{"compound": "α-cristobalite SiO2(101) with 4.9 single silanols per nm²", "system": "C atom (in C8H11O2Si; bonded to 3 H and O; one of 2 alike) of the adsorbed product of the step O-H* + SiPh(OMe)3 → O-SiPh(OMe)2* + MeOH, coverage 0.61 per nm²", "method": "PBEsol ΔSCF on r²SCAN+rVV10 geometries", "remark": "not checked against measurements; the product may have lower forms", "core-level C 1s binding-energy shift (relative to C bonded to 3 H and O in gaseous SiPh(OMe)3) [eV]": -0.02}
{"compound": "atomic O on the Al(111) surface", "system": "2.0 O atoms/nm², most stable site", "method": "rev-vdW-DF2", "O height above the topmost atoms of the clean surface [Å]": 0.78, "minimum O–Al interatomic distance [Å]": 1.86, "net Bader charge of O [e]": -1.75}
{"compound": "Al_Sn in free-standing monolayer 1T-SnSe2", "method": "hybrid DFT (HSE06)", "remark": "r2SCAN+rVV10 and HSE06 give different structures; such sites, shapes and spins missed their lab check", "shortest Al–Se bond length, charge state 0 [Å]": 2.56, "Bader (QTAIM) charge of the Al atom, q = 0 [e]": 2.21}
{"compound": "amorphous mixed oxide of indium, gallium and zinc in the atomic proportions 4:1:1", "system": "O atom (bonded to 4 In; to 3 In without the defect; 2.67 Å from the defect) at an O vacancy holding one H (charge +1; as H on metal; the missing O was bonded to 4 In; nearest metals In at 2.0 Å, In at 2.1 Å, In at 2.2 Å, In at 2.8 Å and In at 3.7 Å)", "method": "HSE06 on r²SCAN geometries", "remark": "such values missed their lab check; a learned potential made the glass", "¹⁷O quadrupole coupling constant (C_Q) [MHz]": -2.75}
{"compound": "oxygen vacancy (V_O) in a-Ga2O3", "system": "O site coordinated to 4 Ga, mean of 3 sites", "method": "hybrid DFT (HSE06)", "remark": "a learned potential made the glass; not checked against measurements; the RPA puts such levels lower in energy", "(2+/0) transition level below the conduction band [eV]": 0.36, "E_CBM − ε(+2/0), with any energy-lowering hop made in each charge state [eV]": 0.38, "trap depth of ε(+2/0) below the CBM, no hop between the two charge states [eV]": 0.48}
{"compound": "amorphous mixed oxide of indium, gallium and zinc in the atomic proportions 1:1:4", "system": "O atom (of those within 4 Å) whose 1s level changes most at an O vacancy (charge 0)", "method": "LAK with a full core hole on r²SCAN geometries", "remark": "such values missed their lab check; a learned potential made the glass; some sites may ionize in a larger cell; some sites include a lasting rearrangement of the glass", "onset energy E_onset of the O K absorption edge at 0.25 Mb (average of 16 site values, 1 eV broadening, calibrated against the measured ZnO peak) [eV]": 531.80, "photon energy at which the O K-edge absorption cross-section rises to 0.25 Mb (lowest of 16 sites, 1 eV broadening, calibrated on the experimental ZnO peak) [eV]": 531.18, "max E_onset of the O K edge (16 sites, σ_abs = 0.25 Mb, broadening 1 eV, aligned to exp. ZnO peak) [eV]": 532.48, "1σ scatter of the O K-edge XAS onset over 16 sites [eV]": 0.41, "average O K-edge XAS onset for the 4 atoms with 1 Ga and 3 Zn nearest neighbors (σ_abs = 0.25 Mb, 1 eV broadening, calibrated against the measured peak of ZnO) [eV]": 532.24, "average K-edge X-ray absorption threshold of the 4 oxygen sites bound to 4 Zn, taken where the cross section reaches 0.25 Mb with 1 eV broadening and calibration against the measured peak of ZnO [eV]": 531.74}
{"compound": "the gas-phase oxidative addition Rh(EtCp) + NH3 → RhH(EtCp)(NH2)", "method": "transition-state theory with Eckart tunneling on PW6B95-D3(BJ)//ωB97X-D3(BJ)", "remark": "the same calculation in ωB97M-V missed its lab check on rates; needs a change of spin, so may be far slower; may be far slower at low pressure", "log10 of the high-pressure-limit rate constant (cm³ molecule⁻¹ s⁻¹) for the triplet pathway at 100 °C": -16.3, "log10 of the high-pressure-limit rate constant (cm³ molecule⁻¹ s⁻¹) for the triplet pathway at 200 °C": -15.8, "log10 of the high-pressure-limit rate constant (cm³ molecule⁻¹ s⁻¹) for the triplet pathway at 300 °C": -15.4, "log10 of the high-pressure-limit rate constant (cm³ molecule⁻¹ s⁻¹) for the triplet pathway at 400 °C": -15.0}
{"compound": "the gas-phase dissociative ionization e⁻ + SiH3(dmp) → SiH3 + dmp⁺ (rearranged) + 2 e⁻", "system": "dmp: 3-dimethylaminopropyl", "method": "r²SCAN-D4//ωB97X-D3(BJ)", "remark": "not checked against measurements", "thermochemical threshold at 0 K [eV]": 8.44}
{"compound": "Pt(111) (clean surface)", "system": "reaction MoO2Cl2 → MoO2Cl* + Cl* at a full inhibitor layer of butanethiol (bound by BuSH → C4H9S* + ½ H2; 5.4 per nm²), supercell area of 1.67 nm²", "method": "r²SCAN+rVV10", "remark": "not checked against measurements", "final-state energy with products adsorbed, relative to reactants at infinite separation [eV]": 0.61}
{"compound": "one Sc atom on free-standing pristine monolayer 1H-MoTe2", "system": "at its deepest site", "method": "r²SCAN+rVV10", "atom-to-midplane distance of the sheet [Å]": 0.00, "net Bader charge of Sc [e]": 1.47, "Hirshfeld magnetic moment of Sc [μ_B]": 0.19, "total spin moment of the cell [μ_B]": 1, "nearest-neighbor Sc–Mo distance [Å]": 2.57, "nearest-neighbor Sc–Te distance [Å]": 2.68}
{"compound": "surface reaction IrF6* → IrF5* + F* on the Si-terminated IrSi(011) surface (axes b < a < c)", "method": "harmonic transition-state theory on rev-vdW-DF2", "remark": "this method missed its lab check on barriers; it probably has a faster way to split; the saddle is mainly another motion than the bond's breaking", "log10(k_1/s⁻¹), forward step, T = 200 °C": 11.0, "log10(k_1/s⁻¹), forward step, T = 300 °C": 11.2, "log10(k_1/s⁻¹), forward step, T = 400 °C": 11.4, "log10 of the site-normalized backward rate constant in s⁻¹ at unit coverages, 300 °C": -12.0, "log10 of the reactive sticking probability at 300 °C": 0.0}
{"compound": "Ru(0001) (clean surface)", "system": "reaction [I]* + HfCp(NMe2)3 → NMe2* + [I]Hf(C5H5)(NMe2)2 (HfCp(NMe2)3 = (cyclopentadienyl)tris(dimethylamido)hafnium) at a full inhibitor layer of iodoethane (bound by EtI → C2H4* + I* + ½ H2; 2.5 per nm²), supercell area of 1.57 nm²", "method": "r²SCAN+rVV10", "remark": "not checked against measurements; from a constrained structure, not a true saddle", "transition-state level, with the zero of energy at the separated reactants [eV]": 1.49, "transition-state energy relative to the adsorbed state [eV]": 2.43}
{"compound": "wurtzite Al0.75Sc0.25N with Zr on 6.25% of the cation sites and compensating vacancies on 2.08% of the cation sites", "system": "(0001) film at -2% biaxial strain, one quasi-random Al32Sc12Zr3N48 cell, single domain", "method": "r²SCAN+rVV10", "remark": "this method missed its lab check", "out-of-plane d33,f of a substrate-clamped film [pm/V]": 9.14}
{"compound": "borosilicate glass with 4 B per 15 Si and one extra Co atom", "system": "total charge +1, sample mean over the set of cells", "method": "HSE06 on r²SCAN geometries", "remark": "not checked against measurements; the glass is a bond-switching model", "activation barrier for moving 10 Å from the ground-state site [eV]": 0.70}
{"compound": "one N atom replacing one O atom in amorphous In-Ga oxide (In:Ga atomic ratio 3:1)", "system": "where the host O had bonds of 1.97 Å to Ga and 2.12, 2.19 and 2.32 Å to In, Fermi level at the bottom of the conduction band, with respect to 1/2 N2 and 1/2 O2", "method": "HISS", "remark": "a learned potential made the glass; not checked against measurements, and a related check on crystals missed; a single hole may be bound too weakly; one site in one model", "formation energy at charge 0 [eV]": 5.05}
{"compound": "SnO2:H (P42/mnm, 2.08% of the O sublattice, [H] = 1.1×10²¹ cm⁻³)", "system": "without spin-orbit coupling, periodic arrangement of neutral dopant atoms, undoped bulk r2SCAN cell dimensions", "method": "DFT (r2SCAN)", "remark": "not checked against measurements; the Fermi level is uncertain", "Fermi level relative to the conduction band minimum [eV]": 0.924}